DFT results

Task: estimate the ωB97M-V without VV10//ωB97X-D3(BJ) result for gaseous Cr(CO)5(PF3) (name: pentacarbonyl(trifluorophosphine)chromium).
Answer: dipole moment 0.41 D

Task: estimate the ωB97M-V without VV10//ωB97X-D3(BJ) result for gaseous AlCl2(iPr-amd) (name: dichloro(N,N'-diisopropylacetamidinato)aluminium).
Answer: dipole moment 6.40 D